Relaxed structures from a DFT study of the aqueous equilibrium [Fe(C2H7O7P2)(H2O)5]⁺ ⇌ [Fe(C2H6O7P2)(H2O)4] + H2O + H⁺; ligand, in any protonation state: 1-hydroxyethane-1,1-diphosphonate

They can include metastable forms and fragments. Learned potentials proposed many of the starting structures.

A dissolved species (2 C, 1 Fe, 17 H, 12 O and 2 P atoms, charge +1, quintet), relaxed in B3LYP-D4 in a continuum of water:
34
pbc="F F F"
Fe -0.867 0.411 -1.867
O 2.297 -0.145 -0.169
P 2.198 -0.102 1.318
O 3.399 -0.84 2.038
O 2.303 1.331 1.96
C 0.602 -0.814 1.931
C 0.668 -1.028 3.444
O 0.397 -2.079 1.311
P -0.762 0.369 1.465
O -1.222 -0.044 0.084
O -0.27 1.767 1.69
O -1.961 0.117 2.493
H -0.279 -1.463 3.791
H 1.487 -1.718 3.689
H 0.835 -0.08 3.972
O 0.803 1.762 -1.498
O -0.557 0.895 -3.96
O 0.623 -1.176 -2.056
O -2.26 2.101 -1.791
O -2.447 -0.895 -2.59
H 3.727 -1.636 1.582
H 1.395 1.766 1.93
H 0.055 -1.942 0.411
H -2.484 -0.687 2.325
H 1.484 1.239 -1.018
H 0.592 2.507 -0.914
H -0.755 0.182 -4.59
H 0.341 1.193 -4.179
H 1.302 -1.016 -1.359
H 0.317 -2.088 -1.939
H -2.06 2.759 -1.106
H -3.193 1.872 -1.658
H -2.352 -1.843 -2.406
H -3.356 -0.672 -2.333

A dissolved species (2 C, 1 Fe, 15 H, 11 O and 2 P atoms, charge +1, quintet), relaxed in B3LYP-D4 in a continuum of water:
31
pbc="F F F"
Fe -1.198 1.058 0.503
O 0.213 -0.367 1.398
P 1.49 -0.91 0.851
O 2.734 0.053 0.932
O 2.051 -2.151 1.647
C 1.303 -1.344 -0.929
C 0.231 -2.417 -1.124
O 2.566 -1.735 -1.458
P 0.863 0.253 -1.763
O -0.568 0.576 -1.393
O 0.852 -0.049 -3.325
O 1.906 1.265 -1.368
H -0.725 -2.11 -0.681
H 0.083 -2.6 -2.197
H 0.556 -3.355 -0.648
O -2.714 -0.482 0.522
O -2.669 2.478 -0.161
O 0.338 2.687 0.474
O -1.58 1.64 2.539
H 2.705 0.705 0.181
H 1.383 -2.786 1.964
H 2.763 -2.643 -1.174
H 1.729 -0.114 -3.742
H -3.633 -0.225 0.698
H -2.546 -1.254 1.086
H -2.513 3.421 0.009
H -3.61 2.327 0.022
H 1.038 2.394 -0.153
H 0.787 2.781 1.329
H -1.351 0.976 3.21
H -2.482 1.928 2.751

A dissolved species (2 C, 1 Fe, 17 H, 12 O and 2 P atoms, charge +1, quintet), relaxed in B3LYP-D4 in a continuum of water:
34
pbc="F F F"
Fe -0.404 0.43 -2.033
O 2.488 0.517 0.761
P 1.776 0.494 2.066
O 2.765 0.406 3.302
O 0.958 1.784 2.445
C 0.58 -0.917 2.153
C 0.167 -1.187 3.6
O 1.221 -2.085 1.649
P -0.886 -0.491 1.094
O -0.496 -0.796 -0.332
O -1.306 0.922 1.42
O -2.08 -1.448 1.552
H -0.534 -2.032 3.63
H 1.052 -1.437 4.201
H -0.321 -0.307 4.041
O 1.502 1.258 -1.598
O -0.433 1.575 -3.872
O 0.596 -1.193 -3.092
O -1.326 2.122 -1.01
O -2.37 -0.359 -2.55
H 3.56 -0.137 3.157
H 0.015 1.709 2.102
H 1.36 -1.988 0.691
H -2.012 -2.367 1.238
H 1.863 0.989 -0.71
H 1.538 2.227 -1.613
H -1.208 2.133 -4.046
H -0.253 1.11 -4.704
H 0.797 -1.971 -2.547
H 0.168 -1.543 -3.89
H -1.436 1.853 -0.065
H -2.21 2.369 -1.324
H -2.576 -0.389 -3.499
H -2.551 -1.253 -2.217

A dissolved species (2 C, 1 Fe, 17 H, 12 O and 2 P atoms, charge +1, quintet), relaxed in B3LYP-D4 in a continuum of water:
34
pbc="F F F"
Fe -1.539 -0.398 -1.133
O 2.345 0.931 -1.255
P 2.673 1.259 0.158
O 4.182 0.931 0.528
O 2.607 2.786 0.552
C 1.557 0.404 1.361
C 2.139 0.486 2.776
O 1.437 -0.974 1.036
P -0.083 1.288 1.303
O -0.706 1.08 -0.065
O 0.173 2.712 1.7
O -0.99 0.559 2.393
H 3.09 -0.062 2.814
H 2.317 1.525 3.082
H 1.438 0.025 3.486
O -3.603 0.116 -0.804
O -2.122 -2.182 -2.195
O -1.568 0.734 -2.976
O -1.701 -1.577 0.789
O 0.53 -1.036 -1.588
H 4.541 0.137 0.093
H 1.735 3.023 0.988
H 1.077 -1.106 0.132
H -1.377 -0.274 2.023
H -4.123 0.473 -1.542
H -4.182 -0.523 -0.359
H -1.707 -3.006 -1.893
H -3.076 -2.363 -2.21
H -1 0.419 -3.697
H -2.426 0.928 -3.385
H -1.013 -2.252 0.915
H -2.547 -2.037 0.917
H 0.732 -1.72 -2.244
H 1.189 -0.307 -1.703

A dissolved species with 12 outer waters (2 C, 1 Fe, 39 H, 23 O and 2 P atoms, charge +1, quintet), relaxed in B3LYP-D4 in a continuum of water:
67
pbc="F F F"
Fe -0.907 0.335 -0.285
O 0.358 -1.257 0.523
P 1.681 -1.78 0.037
O 2.898 -0.817 0.373
O 2.106 -3.127 0.665
C 1.69 -1.925 -1.799
C 0.621 -2.911 -2.271
O 2.999 -2.304 -2.222
P 1.408 -0.224 -2.481
O -0.051 0.118 -2.256
O 1.65 -0.321 -4.027
O 2.391 0.698 -1.78
H -0.372 -2.628 -1.902
H 0.599 -2.934 -3.37
H 0.86 -3.921 -1.902
O -2.383 -1.138 -0.767
O -2.116 1.992 -1.045
O 0.627 1.794 0.147
O -1.879 0.639 1.633
H 2.936 -0.086 -0.307
H 1.386 -3.733 1.147
H 3.129 -3.25 -2.042
H 2.62 -0.352 -4.361
H -3.066 -0.723 -1.346
H -2.851 -1.468 0.033
H -2.46 2.538 -0.307
H -2.892 1.622 -1.522
H 1.327 1.669 -0.529
H 1.089 1.63 1.005
H -1.277 0.624 2.424
H -2.324 1.519 1.639
O -1.878 -0.022 -4.273
H -1.171 0.033 -3.583
H -1.692 0.708 -4.881
O 4.083 -0.379 -4.854
H 4.549 0.089 -4.111
H 4.199 0.187 -5.633
O 2.056 1.076 2.387
H 2.727 1.661 2.77
H 2.546 0.37 1.923
O -3.84 0.397 -2.478
H -4.751 0.375 -2.804
H -3.246 0.266 -3.264
O -0.72 3.445 3.245
H -0.923 3.974 4.051
H -0.632 2.527 3.555
O -3.293 -1.671 1.793
H -4.205 -1.679 2.122
H -2.975 -0.739 1.874
O 0.45 -4.522 1.909
H -0.112 -3.818 2.335
H -0.143 -5.014 1.319
O -0.231 0.417 3.759
H -0.353 -0.553 3.728
H 0.651 0.575 3.348
O -2.704 3.237 1.409
H -3.548 3.549 1.767
H -2.015 3.45 2.093
O 4.997 0.805 -2.598
H 4.072 0.841 -2.251
H 5.273 1.729 -2.688
O -0.748 -2.294 2.828
H -1.711 -2.246 2.652
H -0.355 -1.867 2.031
O -1.312 5.039 5.428
H -2.169 4.823 5.83
H -0.676 4.955 6.157

A dissolved species with 12 outer waters (2 C, 1 Fe, 41 H, 24 O and 2 P atoms, charge +1, quintet), relaxed in B3LYP-D4 in a continuum of water:
70
pbc="F F F"
Fe -0.3 0.972 -0.848
O 2.896 0.597 1.224
P 2.668 -0.069 2.543
O 3.812 -1.05 2.949
O 2.6 0.913 3.778
C 1.061 -0.988 2.561
C 0.972 -1.866 3.811
O 1.029 -1.85 1.426
P -0.345 0.239 2.528
O -0.626 0.597 1.095
O 0.036 1.374 3.453
O -1.622 -0.495 3.108
H 0.041 -2.448 3.781
H 1.823 -2.56 3.846
H 0.974 -1.258 4.726
O 1.343 2.319 -0.211
O 0.125 1.577 -2.845
O 1.225 -0.619 -1.003
O -1.91 2.471 -0.828
O -1.844 -0.501 -1.362
H 4.26 -1.588 2.186
H 1.67 1.287 3.846
H 1.076 -1.351 0.572
H -2.173 -0.942 2.377
H 1.961 1.72 0.271
H 1.037 2.927 0.499
H -0.086 0.904 -3.559
H 1.048 1.839 -2.983
H 2.138 -0.294 -0.999
H 1.14 -1.221 -1.791
H -1.653 3.355 -0.452
H -2.636 2.145 -0.239
H -1.581 -1.439 -1.509
H -2.405 -0.276 -2.144
O -3.138 0.12 -3.673
H -3.222 1.109 -3.614
H -4.013 -0.218 -3.914
O 4.869 -0.139 -0.525
H 4.15 0.212 0.053
H 4.477 -0.213 -1.408
O 0.737 -2.221 -3.104
H 1.393 -2.853 -3.436
H 0.035 -2.755 -2.653
O -2.914 -1.644 1.15
H -2.358 -2.454 1.092
H -2.683 -1.14 0.343
O -3.137 2.785 -3.258
H -2.524 3.235 -3.859
H -2.66 2.736 -2.392
O -1.294 -3.205 -1.677
H -2.037 -3.721 -2.025
H -1.175 -3.487 -0.734
O 4.97 -2.318 1.071
H 4.423 -3.044 0.731
H 4.981 -1.631 0.353
O 0.512 3.701 2.07
H 0.315 2.906 2.626
H 1.161 4.222 2.565
O -0.986 -3.609 0.979
H -0.873 -4.454 1.437
H -0.222 -3.036 1.242
O -1.27 4.823 0.324
H -0.762 5.419 -0.247
H -0.629 4.507 1.004
O -0.547 -0.272 -4.621
H -1.502 -0.291 -4.393
H -0.145 -1.051 -4.174
O -3.812 1.57 0.905
H -4.534 1.064 0.501
H -3.341 0.925 1.456
